Within DFT-HSE06, the (11-20) surface of Ba-Au-Zn-In compound BaAuZnIn (space group R3m, #160) (4.5 Å film) (remark: doubtful: the gap is so narrow that the bands may be crossed or inverted) is found to have a calculated band gap of 0.0 eV.
The (11-20) surface of lanthanum nickel zinc oxide (La2NiZnO6) (space group R-3, #148) (8.2 Å film) was studied in DFT-PBEsol, where its calculated band gap equals 0.4 eV.
An atomically thin sheet of magnesium nickel bromide (Mg2NiBr6) (space group C2/m, #12) (2 layers) was studied in HSE03, where its calculated band gap equals 3.4 eV.
Within HSE03, the (100) surface of Rb4OBr2 (space group I4/mmm, #139) (5.4 Å film) is found to have a calculated band gap of 1.7 eV.
Within r2SCANh, Zn2ZrTi2SnO10 (space group Cm) is found to have a calculated band gap of 4.0 eV.
The (10-10) surface of KCrS2 (potassium chromium disulfide) (space group P-3m1, #164) (6.2 Å film) was studied in HSE12, where its calculated band gap equals 1.8 eV.
Within PBEsol+DMFT, thulium iron silicide (TmFe2Si2) (space group I4/mmm, #139) (remark: 4f levels left out) is found to have a calculated band gap of 0.0 eV.
Within BEEF-vdW, the Pd-Cu compound PdCu3 (space group P6_3/mmc, #194) is found to have a calculated band gap of 0.0 eV. As measured, PdCu3 (Fm-3m) has a band gap of 0 eV (a metal, no gap).
Within HSE12, the (110) surface of Ba-Y-Pt compound BaYPt2 (space group P4/mmm, #123) (7.5 Å film) is found to have a calculated band gap of 0.0 eV.
Ga5As4Sb (space group I-4m2, #119) was studied in HISS, where its calculated band gap equals 1.2 eV.
Within DFT-HSE06, the (11-20) surface of Zr-Ag-Al compound ZrAgAl (space group P-6m2, #187) (9.0 Å film) is found to have a calculated band gap of 0.0 eV.
Within HISS, Ti3IrRh2 (space group P4/mmm) is found to have a calculated band gap of 0.0 eV.